Crystal  Case  Method  Shortest bond from adsorbate O to surface Ir [Å]
OH adsorbed on the clean Ir(111) surface  molecularly adsorbed at 0.98 per nm²  rev-vdW-DF2  2.15